Simulation summary

Compound; Space group; Case; Functional; Remark; Result
alpha-quartz silica; -; oxygen divacancy (Va_O–Va_O), charge -1, spin 1/2, about C2 symmetry, nucleus: O with 2 Si at 1.59 to 1.68 Å, 1.68 Å from the atom with the most spin, mean of 2 alike; DD-PBE0 on HSE06 geometries; -; "a_iso(¹⁷O) 5.49 MHz; ¹⁷O axial hyperfine parameter b with A∥ = a + 2b -1.06 MHz; ¹⁷O CQ -5.74 MHz; site spin magnetisation (Voronoi-cell integration) 0.021 electrons"
monoclinic hafnium oxide; -; vacancy–La complex (Va_O–La_Hf), charge -2, spin 1/2, on the O site with 3 Hf at a mean 2.08 Å, about C1 symmetry, nucleus: O with 3 Hf at 2.05 to 2.10 Å, 3.7 Å from the atom with the most spin; r2SCAN on HSE06 geometries; in a test radical the isotropic part was over 25% off the all-electron value; "a_iso(¹⁷O) -23.7 MHz; ¹⁷O axial hyperfine parameter b with A∥ = a + 2b -4.29 MHz"
monoclinic ZrO2; P21/c; interstitial C, charge -1, spin 1/2, about C1 symmetry, nucleus: O with 3 Zr at 2.06 to 2.10 Å, 3.58 Å from the atom with the most spin; PBEsol on HSE06 geometries; this charge is never the stable one; "a_iso(¹⁷O) -3.91 MHz; ¹⁷O axial hyperfine parameter b with A∥ = a + 2b -3.52 MHz; ¹⁷O CQ -0.84 MHz; site spin magnetisation (Voronoi-cell integration) 0.024 electrons"
beta-Ga2O3; C2/m; Cu on Ga's site, charge +1, spin 3/2, on the Ga site with 6 O at a mean 2.00 Å, about Cs symmetry, nucleus: O with 3 Ga at 1.89 to 2.04 Å, 3.24 Å from the atom with the most spin; r2SCAN on HSE06 geometries; in a test radical the isotropic part was over 25% off the all-electron value; "a_iso(¹⁷O) -22.8 MHz; ¹⁷O axial hyperfine parameter b with A∥ = a + 2b -18.6 MHz"
alpha-alumina; #167; vacancy–C complex (Va_Al–C_Al), charge +1, spin 3/2, about C1 symmetry, nucleus: O with 3 Al at 1.87 to 1.98 Å, with the most spin; r2SCAN on HSE06 geometries; "a state with opposed spins is lower; the ground state is unsure; in a test radical the isotropic part was over 25% off the all-electron value"; "a_iso(¹⁷O) -30.6 MHz; ¹⁷O axial hyperfine parameter b with A∥ = a + 2b -36.5 MHz"
rutile titanium dioxide; #136; Al on the Ti site (Al_Ti), charge 0, spin 1/2, about C1 symmetry, nucleus: O with 1 Al at 1.95 Å and 2 Ti at 2.16 to 2.17 Å, with the most spin; DD-PBE0 on HSE06 geometries; -; "a_iso(¹⁷O) -41.8 MHz; ¹⁷O axial hyperfine parameter b with A∥ = a + 2b -122 MHz; ¹⁷O CQ -13.0 MHz; site spin magnetisation (Voronoi-cell integration) 0.815 electrons"
diamond cubic silicon; #227; O–Pt complex (O_i–Pt_Si), charge +1, spin 1/2, about Cs symmetry, nucleus: O with 2 Si at 1.61 to 1.62 Å, part of the defect, 2.99 Å from the atom with the most spin; PBEsol on HSE06 geometries; probably depends on the cell's size; "a_iso(¹⁷O) -12.1 MHz; ¹⁷O axial hyperfine parameter b with A∥ = a + 2b -0.18 MHz; ¹⁷O CQ -4.81 MHz; site spin magnetisation (Voronoi-cell integration) 0.007 electrons"
β-Si3N4; P63/m; Al on Si's site next to interstitial O, charge +1, spin 1, about C1 symmetry, nucleus: O with 1 N at 1.45 Å and 1 Al at 1.92 Å, part of the defect, 3.63 Å from the atom with the most spin; PBEsol on HSE06 geometries; -; "a_iso(¹⁷O) -8.05 MHz; ¹⁷O axial hyperfine parameter b with A∥ = a + 2b -27.4 MHz; site spin magnetisation (Voronoi-cell integration) 0.328 electrons"
cubic indium oxide; -; N–Ge complex (N_O–Ge_In), charge +3, spin 1/2, on the In site with 6 O at a mean 2.19 Å, about C1 symmetry, nucleus: O with 1 N at 1.35 Å and 2 In at 2.30 to 2.33 Å, 1.35 Å from the atom with the most spin; PBEsol on HSE06 geometries; -; "a_iso(¹⁷O) -11.8 MHz; ¹⁷O axial hyperfine parameter b with A∥ = a + 2b -39.6 MHz; ¹⁷O CQ -10.5 MHz; site spin magnetisation (Voronoi-cell integration) 0.235 electrons"
wurtzite zinc oxide; #186; vacancy–Sn complex (Va_Zn–Sn_Zn), charge +1, spin 1/2, about C1 symmetry, nucleus: O with 4 Zn at 1.95 to 1.99 Å, 3.02 Å from the atom with the most spin; PBEsol on HSE06 geometries; -; "a_iso(¹⁷O) -1.42 MHz; ¹⁷O axial hyperfine parameter b with A∥ = a + 2b -7.16 MHz; ¹⁷O CQ -0.57 MHz; site spin magnetisation (Voronoi-cell integration) 0.042 electrons"
magnesium oxide; #225; C on the O site (C_O), charge +2, spin 1, about C2v symmetry, nucleus: O with 6 Mg at 2.08 to 2.14 Å, 3.27 Å from the atom with the most spin, mean of 4 alike; DD-PBE0 on HSE06 geometries; this charge is never the stable one; "a_iso(¹⁷O) -1.49 MHz; ¹⁷O axial hyperfine parameter b with A∥ = a + 2b -0.97 MHz; ¹⁷O CQ -0.47 MHz; site spin magnetisation (Voronoi-cell integration) 0.009 electrons"
Si2N2O; Cmc21; B on Si's site next to interstitial H, charge +1, spin 1/2, about C1 symmetry, nucleus: O with 2 Si at 1.61 to 1.64 Å, 2.77 Å from the atom with the most spin; r2SCAN on HSE06 geometries; in a test radical the isotropic part was over 25% off the all-electron value; "a_iso(¹⁷O) -3.77 MHz; ¹⁷O axial hyperfine parameter b with A∥ = a + 2b -4.78 MHz"
IGZO; #10; Zn–Ga complex (Zn_Ga–Ga_Zn), Ga and Zn ordered in rows, charge +1, spin 1/2, about C1 symmetry, nucleus: O with 1 Ga at 1.95 Å and 2 Zn at 2.04 to 2.07 Å, with the most spin; HSE06; -; "a_iso(¹⁷O) -51.5 MHz; ¹⁷O axial hyperfine parameter b with A∥ = a + 2b -115 MHz; ¹⁷O CQ -11.7 MHz; η 0.20; site spin magnetisation (Voronoi-cell integration) 0.749 electrons; s contribution to the site's PAW-sphere spin magnetisation 0.012 electrons"